Calculated properties

Sm(OH)3 in P63/m, (11-20) surface
functional: r2SCAN+rVV10
γ_surf: 0.65 J/m^2